First-principles data

formula  symmetry  system  method  E_vac − E_F [eV]
Ba2Nb7O10(0 0 1) slab  I4/mmm, No. 139  -  r2SCAN  1.1
KIn4  I4/mmm  (101) surface  r2SCAN  2.9
Sr5Pt2Zn5(2 0 -1) slab  C2/m, No. 12  -  r2SCAN  2.7
Ta4C5(1 3 0) slab  I4/m, No. 87  -  r2SCAN  4.6
MgCoGa(0 0 1) slab  P4/nmm, No. 129  -  r2SCAN  3.2
Ba2Bi  I4/mmm  (112) surface  PBEsol  2.6
Li8Mg  I4/mmm  (110) surface  r2SCAN  3.3
Li3Sn7Te10(1 1 0) slab  P4/mmm, No. 123  -  r2SCAN  4.9